strained SiO$_2$ cluster model Si(OH)$_2$O(SiH$_2$O)$_2$ (ring), Si-O bond of Si(OH)$_2$-O, aqueous cleavage by HF with HCl, reactants plus 3 explicit H2O, preformed etchant complex conc. 1 M, associative mechanism | ωB97M-V/C-PCM//B3LYP-D4 (remark: this method missed its lab check; in ωB97M-V/SMD it lies below a neighboring minimum, so is no barrier from that side) | Gibbs energy ΔG at 25 °C of transition state 3 (silicon–oxygen bond cleavage accompanied by hydrogen transfer) referenced to infinitely separated reactants: 45.7 kJ/mol
HF$_2$⁻-induced splitting of the Si–Si linkage in SiH(OH)$_2$-SiH$_3$ (a molecular model of silicon) in water with NH$_4$⁺ present, reactants plus 3 explicit H2O, preformed etchant complex conc. 1 M, associative mechanism | DLPNO-CCSD(T)/CBS//B3LYP-D4 plus ωB97M-V/SMD solvation (remark: this method missed its lab check; in ωB97M-V/SMD it lies below a neighboring minimum, so is no barrier from that side) | Gibbs free energy change at 25 °C from the separated reactants to the third transition state (3 H transfers): 46.3 kJ/mol
wet-etch step in which aqueous HF$_2$⁻ breaks the Sn-O bond of the SnO cluster model Sn(OH)-OSnOH, with 3 extra explicit water molecules and 1 M etchant, route where the new group first attaches to the metal | LC-ωPBE-D3(BJ)/SMD//B3LYP-D4 (remark: this method missed its lab check; no saddle was found, so a constrained structure stands in for it; includes the metal's uptake of water; the metal may hold too few waters; forms with a further bridge, which can be much lower, were left out) | relative Gibbs energy of TS3 (Sn-O scission, 25 °C, separated reactants = 0): -86.2 kJ/mol